r²SCAN run on CaYNi2 [#38] finished: EFG tensor eigenvalue V_zz for Ca = 0.96 ×10²¹ V/m², η of the EFG at Ca = 0.02, magnitude of e²qQ/h at the Ca site = 0.943 MHz, highest NQR transition frequency for Ca = 0.202 MHz, EFG tensor eigenvalue V_zz for Y = -5.06 ×10²¹ V/m², η of the EFG at Y = 0.50
r²SCAN run on NiRh2Pt [#119] finished: EFG tensor eigenvalue V_zz for Ni = -1.61 ×10²¹ V/m², η of the EFG at Ni = 0.00, magnitude of e²qQ/h at the Ni site = 6.31 MHz, highest NQR transition frequency for Ni = 3.15 MHz
r²SCAN run on Tl3Zn2PdF9 [#164] finished: EFG tensor eigenvalue V_zz for Zn = 0.142 ×10²¹ V/m², η of the EFG at Zn = 0.33, magnitude of e²qQ/h at the Zn site = 0.420 MHz, highest NQR transition frequency for Zn = 0.123 MHz
r²SCAN run on BaSrIrO4 [#107] finished: EFG tensor eigenvalue V_zz for Ba = -2.46 ×10²¹ V/m², η of the EFG at Ba = 0.00, magnitude of e²qQ/h at the Ba site = 14.1 MHz, highest NQR transition frequency for Ba = 7.03 MHz, EFG tensor eigenvalue V_zz for Sr = -1.44 ×10²¹ V/m², η of the EFG at Sr = 0.00
r²SCAN run on Ag2ZnAl [P4/mmm] finished: EFG tensor eigenvalue V_zz for Ag = 0.37 ×10²¹ V/m², η of the EFG at Ag = 0.09, EFG tensor eigenvalue V_zz for Zn = -0.48 ×10²¹ V/m², η of the EFG at Zn = 0.00, magnitude of e²qQ/h at the Zn site = 1.43 MHz, highest NQR transition frequency for Zn = 0.428 MHz
r2SCAN+U+rVV10 run on NaAgMnI4 [#82] finished: EFG tensor eigenvalue V_zz for Na = 0.35 ×10²¹ V/m², η of the EFG at Na = 0.00, magnitude of e²qQ/h at the Na site = 0.880 MHz, highest NQR transition frequency for Na = 0.440 MHz, EFG tensor eigenvalue V_zz for Ag = 2.55 ×10²¹ V/m², η of the EFG at Ag = 0.00
r2SCAN+U run on GaCrTeO6 [#102] finished: EFG tensor eigenvalue V_zz for Ga = -1.85 ×10²¹ V/m², η of the EFG at Ga = 0.68, magnitude of e²qQ/h at the Ga site = 7.64 MHz, highest NQR transition frequency for Ga = 4.11 MHz, EFG tensor eigenvalue V_zz for Cr = 1.21 ×10²¹ V/m², η of the EFG at Cr = 0.24
r²SCAN run on NaCuMgF6 [#149] finished: EFG tensor eigenvalue V_zz for Na = -0.21 ×10²¹ V/m², η of the EFG at Na = 0.00, magnitude of e²qQ/h at the Na site = 0.528 MHz, highest NQR transition frequency for Na = 0.264 MHz, EFG tensor eigenvalue V_zz for Cu = -0.116 ×10²¹ V/m², η of the EFG at Cu = 0.00
r²SCAN run on Ru2PdZn9 [P4/mmm] finished: EFG tensor eigenvalue V_zz for Ru = -1.25 ×10²¹ V/m², η of the EFG at Ru = 0.00, magnitude of e²qQ/h at the Ru site = 13.9 MHz, highest NQR transition frequency for Ru = 4.16 MHz, EFG tensor eigenvalue V_zz for Pd = -0.81 ×10²¹ V/m², η of the EFG at Pd = 0.00
r²SCAN run on Sc4NiRh2 [#166] finished: EFG tensor eigenvalue V_zz for Rh = -1.56 ×10²¹ V/m², η of the EFG at Rh = 0.00
r²SCAN run on YNi2Sn2 [#12] finished: EFG tensor eigenvalue V_zz for Y = -9.33 ×10²¹ V/m², η of the EFG at Y = 0.97, EFG tensor eigenvalue V_zz for Ni = 2.10 ×10²¹ V/m², η of the EFG at Ni = 0.92, magnitude of e²qQ/h at the Ni site = 8.21 MHz, highest NQR transition frequency for Ni = 4.65 MHz
r²SCAN run on YCoCuGe2 [I-4m2] finished: EFG tensor eigenvalue V_zz for Y = 0.12 ×10²¹ V/m², η of the EFG at Y = 0.00, EFG tensor eigenvalue V_zz for Co = -3.45 ×10²¹ V/m², η of the EFG at Co = 0.00, magnitude of e²qQ/h at the Co site = 35.1 MHz, highest NQR transition frequency for Co = 7.51 MHz
r²SCAN run on AuIn [#62] finished: EFG tensor eigenvalue V_zz for In = -3.74 ×10²¹ V/m², η of the EFG at In = 0.19, magnitude of e²qQ/h at the In site = 69.8 MHz, highest NQR transition frequency for In = 11.6 MHz
r²SCAN run on ScMn3C2 [#38] finished: EFG tensor eigenvalue V_zz for Sc = 3.87 ×10²¹ V/m², η of the EFG at Sc = 0.70, magnitude of e²qQ/h at the Sc site = 20.6 MHz, highest NQR transition frequency for Sc = 4.18 MHz
r²SCAN run on Zr3CuC [#63] finished: EFG tensor eigenvalue V_zz for Cu = -3.48 ×10²¹ V/m², η of the EFG at Cu = 0.75, magnitude of e²qQ/h at the Cu site = 18.5 MHz, highest NQR transition frequency for Cu = 10.1 MHz, EFG tensor eigenvalue V_zz for C = 0.40 ×10²¹ V/m², η of the EFG at C = 0.40
r2SCAN+rVV10 run on Tl4SnSe3 [#140] finished: EFG tensor eigenvalue V_zz for Tl = -15.4 ×10²¹ V/m², η of the EFG at Tl = 0.26, EFG tensor eigenvalue V_zz for Sn = -3.14 ×10²¹ V/m², η of the EFG at Sn = 0.00
r²SCAN run on Sr2RhCu6Zn [#12] finished: EFG tensor eigenvalue V_zz for Sr = 2.74 ×10²¹ V/m², η of the EFG at Sr = 0.08, magnitude of e²qQ/h at the Sr site = 20.2 MHz, highest NQR transition frequency for Sr = 3.37 MHz, EFG tensor eigenvalue V_zz for Rh = -7.81 ×10²¹ V/m², η of the EFG at Rh = 0.05
r²SCAN run on ZrNb2C2 [#71] finished: EFG tensor eigenvalue V_zz for Zr = 13.2 ×10²¹ V/m², η of the EFG at Zr = 0.09, magnitude of e²qQ/h at the Zr site = 56.2 MHz, highest NQR transition frequency for Zr = 16.8 MHz, EFG tensor eigenvalue V_zz for Nb = -11.6 ×10²¹ V/m², η of the EFG at Nb = 0.42
r²SCAN run on K2Pd(SO4)2 [P-1] finished: EFG tensor eigenvalue V_zz for K = 1.43 ×10²¹ V/m², η of the EFG at K = 0.71, magnitude of e²qQ/h at the K site = 2.08 MHz, highest NQR transition frequency for K = 1.12 MHz, EFG tensor eigenvalue V_zz for S = -3.06 ×10²¹ V/m², η of the EFG at S = 0.71
r2SCAN+rVV10 run on C32H28Cl2CuN4 [#2] finished: EFG tensor eigenvalue V_zz for Cu = -3.20 ×10²¹ V/m², η of the EFG at Cu = 0.89, magnitude of e²qQ/h at the Cu site = 17.0 MHz, highest NQR transition frequency for Cu = 9.57 MHz, EFG tensor eigenvalue V_zz for Cl = 13.6 ×10²¹ V/m², η of the EFG at Cl = 0.35
r²SCAN run on K2LiTiP2 [#72] finished: EFG tensor eigenvalue V_zz for K = -0.41 ×10²¹ V/m², η of the EFG at K = 0.25, magnitude of e²qQ/h at the K site = 0.591 MHz, highest NQR transition frequency for K = 0.299 MHz, EFG tensor eigenvalue V_zz for Li = 0.124 ×10²¹ V/m², η of the EFG at Li = 0.90
r²SCAN run on Rh2CuInB [P4/mmm] finished: EFG tensor eigenvalue V_zz for In = -8.06 ×10²¹ V/m², η of the EFG at In = 0.00, magnitude of e²qQ/h at the In site = 150 MHz, highest NQR transition frequency for In = 25.1 MHz, EFG tensor eigenvalue V_zz for B = 0.73 ×10²¹ V/m², η of the EFG at B = 0.00
r²SCAN run on BaPt4Au8 [#139] finished: EFG tensor eigenvalue V_zz for Ba = 2.83 ×10²¹ V/m², η of the EFG at Ba = 0.00, magnitude of e²qQ/h at the Ba site = 16.1 MHz, highest NQR transition frequency for Ba = 8.07 MHz
r²SCAN run on La2Ag3 [#43] finished: EFG tensor eigenvalue V_zz for La = 5.40 ×10²¹ V/m², η of the EFG at La = 0.59, magnitude of e²qQ/h at the La site = 26.9 MHz, highest NQR transition frequency for La = 5.55 MHz